Calculated properties

LuO3V perovskite by hybrid DFT (HSE06) → theoretical band gap Eg 2.44 eV
RhCo4 (space group I4/mmm), (101) surface, 10.1 Å film by DFT (PBEsol) → theoretical band gap Eg 0.00 eV
BiIn2Sb (space group I-42d) by DFT (r2SCAN) → theoretical band gap Eg 0.00 eV
Cu2Nb (space group P6/mmm) by HISS → theoretical band gap Eg 0.00 eV
Au6Ba2MgSi (space group R-3m) by hybrid DFT (HSE06) → theoretical band gap Eg 0.00 eV
AsRhTe, thin (001)-oriented layer, ~12 Å thick, outermost As replaced by P by HISS → theoretical band gap Eg 0.71 eV
AgCeGe, thin (11-20)-oriented layer, thickness ≈ 9 Å by DFT (PBEsol) → theoretical band gap Eg 0.00 eV
Cl8NbW (space group C2) by rev-vdW-DF2 → theoretical band gap Eg 0.00 eV
Pd2S3Se (space group Pc), 2D form, 1L nanosheet by PBEsol+DMFT → theoretical band gap Eg 0.94 eV
AsAuO4 (space group I-4) by HSEsol+SOC → theoretical band gap Eg 3.73 eV
CdO (space group P63/m) by TM (remark: doubtful: the gap is so narrow that the bands may be crossed or inverted) → theoretical band gap Eg 0.10 eV; vs lab value: CdO (Fm-3m): optical gap 2.1 eV (mostly optical data, may exceed electronic gap)
KLiMgO2 (space group C2/m) by DFT (PBEsol) → theoretical band gap Eg 3.49 eV